Computed values

Tl₃Zn (No. 44) by PBEsol -> average distance d_avg from Zn to the 12 nearest atoms 3.321 angstrom
ordered Si₀.₅Ge₂.₅N₄ (No. 6), neutral N vacancy defect (site 4 of 8), 28-atom supercell by PBE -> mean radial shift ⟨Δr⟩ of the defect's first neighbours (negative if inward) -0.081 angstrom, greatest distance moved by any host atom 0.084 angstrom
LuNi2B2C (I4/mmm) by r²SCAN -> mean density of states in a window of roughly ±0.2 eV centred on EF 0.481 states/eV per atom
ordered In₀.₅Ga₀.₅S (No. 160), 2D sheet, layer count 3 by r2SCAN+rVV10 (remark: doubtful) -> EA 4.1 eV